* strontium mercury silicide SrHgSi (P6<sub>3</sub>/mmc, No. 194), +1.6% uniaxial strain along [0001]: DFT (PBEsol) volume 25.7 Å³/atom
* epsilon-In<sub>2</sub>S<sub>3</sub>, at 4 GPa: DFT (PBEsol) lowest optical phonon at the zone centre (negative if imaginary) 61.88 cm⁻¹
* Al2CO (P-4m2), -1% biaxial strain in the (001) plane: PET-OMAD-S (machine-learned potential) energy relative to the unstrained cell 0.874 meV/atom, mean in-plane stress, positive in tension -1.398 GPa
* manganese iron zinc nitride MnFe<sub>2</sub>ZnN (P4/mmm, No. 123): optB88-vdW volume 10.7 Å³/atom
* scandium hafnium nitride Sc<sub>2</sub>HfN<sub>2</sub> (Immm, No. 71): HSE06 hybrid DFT calculated band gap 0.00 eV
* Ru-Ag-Ga compound Ru<sub>2</sub>AgGa<sub>4</sub> (I4/mmm, No. 139): r2SCAN+SOC energy of formation -0.14 eV/atom
* ZrVIr (Imma): DFT (PBEsol) longitudinal speed of sound in a polycrystal 5.371 km/s, transverse speed of sound in a polycrystal 2.690 km/s, elastic Debye temperature 356.0 K
* Ti-Mo compound Ti<sub>2</sub>Mo (Cmcm, No. 63): HSEsol+SOC volume 15.9 Å³/atom
* GdMnCo4 (F-43m): SevenNet-0 (machine-learned potential) (remark: not the ground state) volume 13.7 Å³/atom
* Ta2InC (R3m): DFT-LDA volume 14.9 Å³/atom
* GeRu<sub>2</sub>Zn (P4/mmm, No. 123): PET-OMat-S (machine-learned potential) elastic constant C44 83.65 GPa, Poisson's ratio (Hill average) 0.313, longitudinal speed of sound in a polycrystal 5.290 km/s, transverse speed of sound in a polycrystal 2.758 km/s, elastic Debye temperature 382.1 K
* delta′-NTi<sub>2</sub>, +2% biaxial strain in the (001) plane: HSE12s lowest optical phonon at the zone centre (negative if imaginary) 229.0 cm⁻¹